PET-MAD-S 1.6 (machine-learned potential) run on Al₂Ga₂GeO₈ (space group C2/m, monoclinic), -0.5% uniaxial deformation along [010] finished: ΔE vs. the undeformed cell = 0.235 meV per atom, uniaxial tensile stress (negative in compression) = -1.581 GPa